Simulation summary

1. CrFeO3 (chromium iron oxide) in R-3, #148, neutral vacant Cr site, 40 atoms per supercell: PBEsol0 computed energy separation between the highest filled and lowest empty states 2.478 eV, net magnetic moment of the simulation cell (spin only) 22 μ_B, highest spin magnetic moment among all atomic sites 3.970 μ_B